DFT results

Formula; Space group; Case; Theory; Volume per atom [Å3/atom]
ZrNi6Al; P4/mmm; +1.5% biaxial strain in the (110) plane; MACE-MPA-0 (machine-learned potential); 12.6
CaB₂C₂; Pnnm; -; HSE06; 11.0